* FeTaTe4 (iron tantalum telluride) (#12): r2SCAN+rVV10 iron 3d occupation number per atom 6.9, centroid of the occupied Fe 3d PDOS (E_F = 0) -2.52 eV, tantalum 5d occupation number per atom 4.1, centroid of the occupied Ta 5d PDOS (E_F = 0) -2.86 eV, tellurium 5s occupation number per atom 1.8, centroid of the occupied Te 5s PDOS (E_F = 0) -11.67 eV
* Li2SiAs2 (#72): DFT-r2SCAN silicon 3p occupation number per atom 2.5, arsenic 4s occupation number per atom 1.6, normalized first moment of the occupied As 4s projected density of states about the VBM -9.98 eV, arsenic 4p occupation number per atom 4.1, normalized first moment of the occupied As 4p projected density of states about the VBM -2.09 eV
* KNaCmNbO5 (#129): DFT-r2SCAN potassium 3p occupation number per atom 6.0, normalized first moment of the occupied K 3p projected density of states about the VBM -13.80 eV, occupation number n_6d per Cm atom 1.1, occupied Cm 6d band center relative to the VBM -3.77 eV, occupation number n_5f per Cm atom 7.1, occupied Cm 5f band center relative to the VBM -1.26 eV
* BaCu4Ga4 (I4/m): DFT-r2SCAN gallium 4p occupation number per atom 2.6, centroid of the occupied Ga 4p PDOS (E_F = 0) -3.71 eV
* OsO3F2 (P21/c): r2SCAN+rVV10 osmium 5d occupation number per atom 4.5, normalized first moment of the occupied Os 5d projected density of states about the VBM -5.18 eV, oxygen 2p occupation number per atom 4.4, normalized first moment of the occupied O 2p projected density of states about the VBM -2.09 eV, fluorine 2p occupation number per atom 5.5, normalized first moment of the occupied F 2p projected density of states about the VBM -2.36 eV
* TlSrTeI (#160): r2SCAN+rVV10 thallium 6s occupation number per atom 1.9, normalized first moment of the occupied Tl 6s projected density of states about the VBM -4.45 eV, thallium 6p occupation number per atom 1.1, tellurium 5s occupation number per atom 1.8, normalized first moment of the occupied Te 5s projected density of states about the VBM -9.83 eV, tellurium 5p occupation number per atom 4.9
* Cs2Mg2Te3 (cesium magnesium telluride) (#12): r2SCAN+rVV10 cesium 5p occupation number per atom 6.0, normalized first moment of the occupied Cs 5p projected density of states about the VBM -8.70 eV, tellurium 5s occupation number per atom 1.8, normalized first moment of the occupied Te 5s projected density of states about the VBM -10.33 eV, tellurium 5p occupation number per atom 5.3, normalized first moment of the occupied Te 5p projected density of states about the VBM -1.69 eV
* K2CuTaS4 (Fddd): r2SCAN+rVV10 potassium 3p occupation number per atom 6.0, normalized first moment of the occupied K 3p projected density of states about the VBM -13.48 eV, copper 3d occupation number per atom 9.7, normalized first moment of the occupied Cu 3d projected density of states about the VBM -1.75 eV, tantalum 5d occupation number per atom 3.8, sulfur 3p occupation number per atom 4.8